Simulation summary

Formula & Symmetry & Case & Theory & Remark & Result \\
\hline
ZrTi2Sn2Se10 & C2/m & sheet, 1 layer & HSE06+D3(BJ) & - & computed lowest direct bandgap 1.007 eV \\
Lu2Si2O7 & P21/c & (010) surface, 5.3 Å film & vdW-DF2 & doubtful: it includes the strain energy of another functional's geometry & surface formation energy 1.2 J/m² \\
HgZnS2 & Pna21 & (010) surface, 15.9 Å film & LDA & doubtful: it includes the strain energy of another functional's geometry & surface formation energy 0.5 J/m² \\
hexagonal TaNbInC & P-6m2 & (11-20) face, 4.7 Å film & HISS & doubtful: it includes the strain energy of another functional's geometry & surface formation energy 2.4 J/m² \\